Calculated properties

Compound, Case, Theory, Remark, "Infrared intensity (per cell, summed over both in-plane directions) [km/mol]"
(101)-oriented alpha-cristobalite SiO2 with 4.9 Q3 Si-OH surface sites per nm², "band of the antisymmetric Ga-C stretch of CH3 bonded to Ga (2 modes per cell) at the reacting site after the step Hf-O-H* + GaMe3 → Hf-O-GaMe2* + CH4 (earlier: HfCl4 binds at O-H and loses Cl as HCl, then H2O replaces the grafted group's Cl with OH, releasing HCl (three times)), slab model with a cell area of 1.6 nm²", PBEsol, "not checked against measurements; the product may have lower forms; less sure, as it couples to atoms that were held; rough, from few k-points", 180